First-principles data

r2SCAN+rVV10 predicts that an F atom (bonded to Mo, and to 2 Mo of the surface; one of 2 alike) of intact adsorbed MoF6 on O(2×1)/Mo(110) with threefold-hollow adsorption at θ_O = 0.5 (coverage = 0.89/nm2) (remark: partly dissociated, with a bond stretched by over 18%; at best metastable, as a reacted form is lower; a bond of the surface opens) has a bond length F-Mo of 2.15 Å, a shortest bond length F-Mo (to the surface) of 2.18 Å, a longest bond length F-Mo (to the surface) of 2.34 Å and a height above the adsorbate-free surface's top heavy atom of 0.7 Å. r2SCAN+rVV10 gives an F atom (bonded to Mo, and to Ir of the surface; one of 2 alike) of intact adsorbed MoF6 on Ir(111), with a quarter layer of O in fcc hollows (2×2) (coverage 0.98 per nm²) (remark: partly dissociated, with a bond stretched by over 18%; a bond of the surface opens) a bond length F-Mo of 2.22 Å, a bond length F-Ir (to the surface) of 2.03 Å and a height above the adsorbate-free surface's top heavy atom of 0.8 Å. r2SCAN+rVV10 gives an F atom (bonded to Mo, and to Ti of the surface; accepting an H bond from O; one of 3 alike) of intact adsorbed MoF6 on TiN(111), with a full layer of O in the places of the next N, and H on one O in three (coverage 1.08 per nm²) (remark: an idealized termination; may be in another magnetic state; a bond of the surface opens) a bond length F-Mo of 2.12 Å, a bond length F-Ti (to the surface) of 2.02 Å, a hydrogen-bond length from H to its acceptor (accepted from O) of 1.76 Å and a height above the adsorbate-free surface's top heavy atom of 2.0 Å. r2SCAN+rVV10 gives an F atom (in F6Mo; bonded to Mo; one of 2 alike) of reacted MoF6 (split into F5Mo (on N and Ta) and F (on Ta)) on adsorbate-free cubic-phase TaN(100) with structural distortion (coverage = 0.65/nm2) (remark: the thin slab distorts; the surface is metastable, as it has a lower form; other products may be lower) a bond length F-Mo of 1.87 Å and a height above the adsorbate-free surface's top heavy atom of 3.0 Å. r2SCAN+rVV10 predicts that an F atom (bonded to Mo; accepting an H bond from O; one of 5 alike) of intact adsorbed MoF6 on hydroxylated α-Al2O3(0001) (15.3 bridging OH/nm²) (coverage = 0.73/nm2) (remark: a bond of the surface opens) has a bond length F-Mo of 1.91 Å, a hydrogen-bond length from H to its acceptor (accepted from O) of 1.93 Å and a height above the adsorbate-free surface's top heavy atom of 2.4 Å.